DFT results

| Crystal | Case | Method | WF [eV] |
|---|---|---|---|
| Sc₂N | (001)-cut slab, approximately 7 Å thick, with Al on the outermost Sc sites | GGA-PBEsol | 3.3 |